Computed values

r2SCAN+rVV10 run on C14H11Cl2NO (space group #9) finished: Vzz(O) = -14.3 ×10²¹ V/m², EFG asymmetry parameter η at the O site = 0.38, absolute value of eQV_zz/h at the oxygen nucleus = 8.88 MHz, O NQR frequency ν_NQR (highest line) = 2.59 MHz, Vzz(N) = -6.99 ×10²¹ V/m², EFG asymmetry parameter η at the N site = 0.37